Computed values

gas-phase oxidative addition of H₂O at Rh(C₂H₄)₂(acac) to form RhH(C₂H₄)₂(acac)(OH) (acac: acetylacetonate) was studied in ωB97X-D3(BJ), where its ZPE contribution to the enthalpy of reaction equals 1.5 kJ/mol.
Within DFT-r2SCAN, an O atom (bonded to 1 In, 1 Ga and 1 Zn; 3.28 Å from the defect) at an O vacancy holding one H (charge -1; as H on metal; the missing O was bonded to 1 In, 1 Ga and 2 Zn; nearest metals Zn at 1.9 Å, Zn at 2.0 Å, Ga at 2.0 Å, In at 2.2 Å and Zn at 2.8 Å) in amorphous indium gallium zinc oxide with an atomic ratio of In:Ga:Zn = 1:3:6 (remark: not checked against measurements; a learned potential made the glass; it may ionize in a larger cell; metals trap two of the electrons, and in HSE06 such forms are almost never as stable as charge +1; without the cell's charged background, about 0.2 eV higher per unit of positive charge; with the core hole its sign may differ) is found to have an initial-state O 1s core-level shift (CLS) from the mean O binding energy in the defect-free film of -0.03 eV and an initial-state contribution to the O 1s binding energy shift, referenced to the same atom with no defect present of 0.01 eV.
the association complex formed by MoHCl₃ and AlH₃ in the gas phase before they exchange ligands to yield MoH₂Cl₂ and AlH₂Cl (in the S = 1 spin state) was studied in ωB97X-D3(BJ), where its ΔS(298 K, 1 bar) relative to separated reactants equals -144.0 J/(mol K), its r_Mo–Al (extra reactant–reactant bond) equals 2.71 Å, its Mayer bond order of the extra molybdenum–aluminum bond connecting the two reactant fragments equals 0.50, its r_H–Al (extra reactant–reactant bond) equals 1.81 Å, its Mayer bond order of the extra hydrogen–aluminum bond connecting the two reactant fragments equals 0.32 and its Hirshfeld fragment charge (first reactant) equals 0.00 e.
An O atom (bonded to 2 Hf at 2.07 to 2.32 Å and 2 Zr at 2.10 to 2.28 Å; 2.5 Å from the defect's centre; 5.4 Å into the orthorhombic Hf0.5Zr0.5O2 from the interface) at an O vacancy (charge 0; 4.5 Å into the orthorhombic Hf0.5Zr0.5O2 from the interface) in a stack of o-Hf₀.₅Zr₀.₅O₂(100) on a-SiO₂ was studied in HSE06 ΔSCF (remark: atoms' shifts narrowly missed their lab check; one small model of the interface; the alloy is an ordered stand-in), where its O 1s core-level binding-energy shift relative to the mean line inside the defect-free orthorhombic Hf₀.₅Zr₀.₅O₂ equals 0.18 eV.
bulk BAs (F-43m) in which Mg substitutes for 6.25% of the B (N_Mg = 2.3×10²¹ cm⁻³) (regularly spaced neutral dopants, constrained to the pristine r2SCAN cell, no SO coupling) was studied in HSE06 on r2SCAN geometries (remark: not checked against measurements), where its root-mean-square matrix element for hole scattering by dopants, multiplied by the cell volume, at wavevector transfer 0.93 Å⁻¹ and 0.52 eV from the band edge equals 160 eV Å³.
Within HSE06 on r2SCAN geometries, an ordered alloy with silicon at a site fraction x = 1/32 on the germanium sublattice of germanium (Ge) [Fd-3m] (electrically neutral I-43m cell of Ge₃₁Si, tensile test along [111], fully relaxed apart from the imposed strain) (remark: not checked against measurements; a rough estimate, from a coarse k-mesh; earlier instabilities weren't tested) is found to have a theoretical tensile strength (estimated at the strain of the r2SCAN stress peak) of 15.1 GPa.
a shorted capacitor of polar (Pca21) Hf0.5Zr0.5O2 (001) between Ta-ended TaN(111) electrodes (8 cation planes thick, ordered alloy, rock-salt TaN strained to fit the film, abrupt single-domain model, polarization counted from cubic fluorite, with 1 O removed for each outermost cation at its top interface, polarized toward the top interface) was studied in PBEsol on r2SCAN+rVV10 geometries (remark: not checked against measurements; an electrode reconstructed; an electrode reconstructed in the reference capacitor), where its change in the top electron barrier on going from the stoichiometric to the off-stoichiometric interface equals -1.16 eV.
The S-Zn pair (S_Si–Zn_Si) in silicon (Si) (lowest-energy configuration for each charge state) was studied in DD-r2SCAN, where its diagonal component of the isotropic elastic dipole tensor, P11 = P22 = P33 (charge state 0, positive for lattice expansion) equals 0.2 eV.
a lone F adatom on an octahedrally coordinated (1T) HfSe₂ monolayer was studied in transition-state theory on r2SCAN+rVV10 (remark: this method missed its lab check on barriers; may depend on the cell and k-mesh), where its per-path rate constant for hopping in the lowest-barrier direction at 25 °C equals 0.030 s⁻¹, its per-path rate constant for hopping in the lowest-barrier direction at 100 °C equals 21 s⁻¹, its per-path rate constant for hopping in the lowest-barrier direction at 250 °C equals 37000 s⁻¹ and its per-path rate constant for hopping in the lowest-barrier direction at 400 °C equals 2.4e+06 s⁻¹.
Ru₃₆Si₅₄N₁₀ with an amorphous structure (formed by rapid cooling of the melt) was studied in DFT-PBEsol (remark: a learned potential made the glass), where its shortest N–N distance equals 2.41 Å, its d_min(N–Ru) equals 2.06 Å, its d_min(N–Si) equals 1.69 Å, its shortest Ru–Ru distance equals 2.60 Å, its d_min(Ru–Si) equals 2.23 Å and its shortest Si–Si distance equals 2.32 Å.
diffusion of the Cu vacancy along the Σ5 (310)[001] symmetric tilt grain boundary in θ-CuAl2 was studied in RPBE (remark: not checked against measurements), where its segregation energy referenced to the identical defect in bulk CuAl₂ (negative values favor segregation) equals -0.25 eV.
the gas-phase reaction [AlMeCl2]2 → 2 AlMeCl2 was studied in a collision-limit estimate on ωB97M-V//PBE0-D3(BJ) (remark: not checked against measurements), where its common logarithm of an upper bound on the high-pressure-limit rate constant in s⁻¹ at 200 °C equals 5.5, its common logarithm of an upper bound on the high-pressure-limit rate constant in s⁻¹ at 300 °C equals 7.9 and its common logarithm of an upper bound on the high-pressure-limit rate constant in s⁻¹ at 400 °C equals 9.6.
Within DFT-HSE06, the C-vacancy pair (C_O–V_O) in β-gallium(III) oxide [C2/m] (at O sites with 4 Ga neighbors (average 2.01 Å) and 3 Ga neighbors (average 1.87 Å), spin moment 1 μB in the +3 charge state and 0 μB in the +2 charge state) (remark: one charge is never the lowest (negative U); the pair isn't bound at some charges) is found to have a (3+/2+) level relative to the valence band maximum of 1.16 eV and a (3+/2+) level's depth below the conduction band minimum of 3.05 eV.
Within rev-vdW-DF2, an ordered monolayer of the alcohol C18H38O (R-OH → RO* + H*, R = octadecyl, H* on a surface anion) on bare wurtzite ZnO(10-10) (2.98 molecules per nm², 1 per cell) (remark: this kind of calculation missed its lab check; such changes were mostly too negative) is found to have a Φ_coated − Φ_uncoated (step in E_vac at zero band bending) of -0.77 eV.
An In atom (neighbours O at 2.10, 2.13, 2.13 and 2.16 Å; H at 1.89 Å; nearest metal In at 3.25 Å; 1.89 Å from the defect) at an O vacancy holding one H (charge -1; as H on metal; the missing O was bonded to 3 In; nearest metals In at 1.8 Å, In at 2.3 Å, In at 2.5 Å, Zn at 2.9 Å and Ga at 3.0 Å) in amorphous indium gallium zinc oxide with an atomic ratio of In:Ga:Zn = 2:3:1 was studied in DFT-r2SCAN (remark: not checked against measurements; a learned potential made the glass; metals trap two of the electrons, and in HSE06 such forms are almost never as stable as charge +1; without the cell's charged background, about 0.2 eV higher per unit of positive charge; with the core hole its sign may differ), where its initial-state In 1s core-level shift (CLS) from the mean In binding energy in the defect-free film equals 0.45 eV and its initial-state contribution to the In 1s binding energy shift, referenced to the same atom with no defect present equals 0.74 eV.
The La-Ta pair (La_Hf–Ta_Hf) in HZO (HfZrO₄) [Pc] (polar orthorhombic phase, Hf and Zr in alternate (001) planes, charge -1, spin 1/2, about C1 symmetry, nucleus: La with 8 O at 2.22 to 2.96 Å, part of the defect, 3.79 Å from the atom with the most spin) was studied in DD-PBE0 on HSE06 geometries (remark: hardly checked against measurements for such a metal; the isotropic part lacks core polarization), where its ¹³⁹La isotropic hyperfine coupling constant equals -3.00 MHz and its anisotropic HF constant b of ¹³⁹La (defined by A∥ = a + 2b) equals 0.89 MHz.
Within DFT-r2SCAN, Cu at the coincidence interface of Ir(111) with Ti(0001) (one solute atom per 1.02 nm², matched at 16:13 surface cells, rotated by 13.9°, Ti strained by 2.7% and 2.7%) (remark: this method missed its lab check; an idealized interface, with no sites tried inside the Ti; the interface's composition is only metastable; a lower structure may exist; the conductor would break within itself first) is found to have a change in Griffith work of interfacial separation per solute atom (Rice-Wang, negative if embrittling), solute on the titanium fracture surface of 0.31 eV and a change in ideal work of separation per area, solute remaining on the Ti surface of 0.05 J m-2.
Interstitial Cr (Crᵢ) in CdMg₃Te₄ [P-43m] (ordered alloy) was studied in DFT-HSE06 (remark: a lower state may be missing; spin-orbit coupling matters here, and is left out; less sure for a partly filled d or f shell; the host's gap may be too narrow; this method missed its lab check), where its (2+/+) level relative to the valence band maximum equals 0.35 eV and its (2+/+) level's depth below the conduction band minimum equals 2.40 eV.
Within transition-state theory on RPBE with r2SCAN+rVV10's prefactor, a single Fe adatom at a triangular-microfacet step edge (B step) on the (111) face of Cu (remark: the same calculation in r2SCAN+rVV10 missed its lab check on barriers) is found to have a hop-over (roll-over) step-descent rate per path at 25 °C of 930 s⁻¹, a hop-over (roll-over) step-descent rate per path at 100 °C of 74000 s⁻¹, a hop-over (roll-over) step-descent rate per path at 250 °C of 1.1e+07 s⁻¹ and a hop-over (roll-over) step-descent rate per path at 400 °C of 1.7e+08 s⁻¹.
the gas-phase dissociative electron attachment e⁻ + Mn(OH)(acac) → Mn(acac) + OH⁻ (acac: acetylacetonato) was studied in r2SCAN-D4//ωB97X-D3(BJ) (remark: not checked against measurements), where its thermochemical threshold at 0 K equals 2.62 eV.
The Al-Lu pair (Al_Hf–Lu_Hf) in baddeleyite-type hafnia (charge -1, spin 1/2, about C1 symmetry, nucleus: Al with 6 O at 1.85 to 2.16 Å, part of the defect, 1.89 Å from the atom with the most spin) was studied in PBEsol on HSE06 geometries (remark: this charge is never the stable one; the isotropic part lacks core polarization), where its ²⁷Al isotropic hyperfine coupling constant equals -11.9 MHz and its b(²⁷Al) = (A∥ − A_iso)/2 equals 0.77 MHz.
Within PW6B95-D3(BJ)//ωB97X-D3(BJ), the gas-phase ligand exchange V(N(CH3)2)4 + AlCl3 → V(N(CH3)2)3Cl + Al(N(CH3)2)Cl2 (remark: not checked against measurements) is found to have a ΔHr(T = 298 K) of -31.4 kJ/mol.
Within binary-encounter-Bethe (BEB) theory on G0W0 levels//ωB97X-D3(BJ), gaseous Hf(O)H2 (name: dihydridooxohafnium) (remark: not checked against measurements) is found to have a 12 eV total electron ionisation (EI) cross-section of 0.415 Å², a 15 eV total electron ionisation (EI) cross-section of 1.81 Å², a 20 eV total electron ionisation (EI) cross-section of 3.68 Å², a 30 eV total electron ionisation (EI) cross-section of 5.80 Å², a 50 eV total electron ionisation (EI) cross-section of 7.32 Å² and a 70 eV total electron ionisation (EI) cross-section of 7.63 Å².
Within DFT-r2SCAN, a Zn atom (with a share of the trapped electrons; neighbours O at 2.03, 2.09 and 2.36 Å; nearest metal Zn at 2.40 Å; 2.82 Å from the defect) at an O vacancy holding one H (charge -1; as H on metal; the missing O was bonded to 2 Ga and 2 Zn; nearest metals Ga at 1.7 Å, Zn at 2.1 Å, Ga at 2.3 Å, Zn at 2.4 Å and Zn at 2.8 Å) in gallium zinc oxide (amorphous, 1 Ga per 1 Zn) (remark: a learned potential made the glass; it may ionize in a larger cell; metals trap two of the electrons) is found to have an excess s-electron population in the atomic sphere over that of the same atom in the absence of the defect of 0.14.
the reaction HCOOH* → COOH* + H* on Ru(0001) precovered with 0.6 p-cymene per nm² (1.59 nm² cell, cymene: p-cymene) was studied in r2SCAN+rVV10//rev-vdW-DF2 (remark: the same calculation in rev-vdW-DF2 missed its lab check on clean surfaces' barriers), where its forward barrier Ea,fwd, referenced to the adsorbed reactant equals 0.12 eV and its Ea,rev (from separately adsorbed products) equals 1.09 eV.
the gas-phase ligand-exchange TS for RuOF₄ + SiH₂Cl₂ → RuOClF₃ + SiH₂ClF (spin multiplicity 1, reaction step 2/2) was studied in ωB97X-D3(BJ), where its r(Si–F) for the bond made in the reaction equals 1.81 Å and its Si-F MBO (bond formed on reaction) equals 0.61.
Within DFT-r2SCAN, the B-N pair (B_Ga–Nᵢ) in gallium nitride (GaN) (charge 0, Cs symmetry, local vibrational mode: the highest of 10, an asymmetric N-N-B stretch) is found to have a KE(defect N)/KE(mode) of 0.61, a normalised kinetic energy distribution (KED) weight in the mode for a neighbouring N atom 1.36 Å away from the defect's N of 0.29, a KE(defect B)/KE(mode) of 0.10 and an inclination to the c axis of the motion of the nitrogen atom in the defect of 58 °.
The N-W pair (N_S–W_Mo) in 2H-molybdenum disulphide (2H structure, lattice parameters fixed at measured values, net charge -1) was studied in DFT-r2SCAN (remark: such values missed their lab check, which had only other elements), where its initial-state contribution to the Mo 3d XPS binding-energy shift from the pristine crystal, averaged over 2 atoms 2.4 Å from the defect centre equals -0.42 eV, its initial-state S 2p core-level shift ΔEB with respect to the perfect crystal for the atom at 2.4 Å from the defect centre equals -0.56 eV, its initial-state contribution to the S 2p XPS binding-energy shift from the pristine crystal, averaged over 2 atoms 2.6 Å from the defect centre equals -0.47 eV, its initial-state contribution to the S 2p XPS binding-energy shift from the pristine crystal, averaged over 2 atoms 3.2 Å from the defect centre equals -0.42 eV, its initial-state contribution to the Mo 3d XPS binding-energy shift from the pristine crystal, averaged over 2 atoms 3.3 Å from the defect centre equals -0.40 eV and its initial-state contribution to the S 2p XPS binding-energy shift from the pristine crystal, averaged over 2 atoms 3.4 Å from the defect centre equals -0.49 eV.
Within HSE06 on r2SCAN geometries, a Zn atom (bonded to 4 O; 3.93 Å from the defect) at an O vacancy holding one H (charge +1; as H on metal; the missing O was bonded to 2 In, 1 Ga and 1 Zn; nearest metals Ga at 1.7 Å, In at 2.2 Å, In at 2.5 Å, Zn at 2.5 Å and Ga at 3.2 Å) in amorphous indium gallium zinc oxide with an atomic ratio of In:Ga:Zn = 2:1:3 (remark: such values missed their lab check; a learned potential made the glass) is found to have a ⁶⁷Zn NQCC (C_Q) of -21.3 MHz.
Within G0W0@ωB97X-D3(BJ)//ωB97X-D3(BJ), gaseous CoCl2(tmeda) (name: dichloro(tetramethylethylenediamine)cobalt) (remark: not checked against measurements) is found to have an EB of occupied level 31 (numbered from the HOMO, degenerate levels grouped) of 16.0 eV, an EB of occupied level 32 (numbered from the HOMO, degenerate levels grouped) of 16.1 eV, an EB of occupied level 33 (numbered from the HOMO, degenerate levels grouped) of 16.5 eV, an EB of occupied level 34 (numbered from the HOMO, degenerate levels grouped) of 16.6 eV, an EB of occupied level 35 (numbered from the HOMO, degenerate levels grouped) of 17.1 eV and an EB of occupied level 36 (numbered from the HOMO, degenerate levels grouped) of 17.7 eV.
The band of the torsion of OH bonded to Si (mixed with the C-C stretch of CH3 bonded to C; one mode per cell) at the reacting site after the step O-HfCl3* + tBuOH → O-HfCl2(OtBu)* + HCl (earlier: HfCl4 binds at O-H and loses Cl as HCl) on α-cristobalite SiO₂(101) with a single-silanol density of 4.9 nm⁻² (cell covering 1.6 square nanometres) was studied in rev-vdW-DF2 (remark: not checked against measurements; the product may have lower forms), where its IR intensity per cell with the field normal to the surface equals 2.2 km/mol.
An ordered monolayer of the thiol C7H8S (R-SH → RS* + ½ H2, R = benzyl) on adsorbate-free Mo(110) surface (3.58 molecules/nm², 1 per cell) was studied in optB88-vdW on rev-vdW-DF2 geometries (remark: this kind of calculation missed its lab check; such changes were mostly too negative; noisy by about 0.05 eV), where its work function shift ΔΦ on coating equals -1.52 eV.